With PBEsol, we obtain for Mo3Rh4Co in #35 (remark: without LO-TO splitting) a maximum zone-center phonon frequency (no LO-TO splitting) of 238 cm-1.